| formula | space group | theory | energy of mixing from CGeSi3 and PbGeSi3 in the Imm2 structure [meV/atom] |
|---|---|---|---|
| PbCGe₂Si₆ | Cm | SOGGA | 58.32 |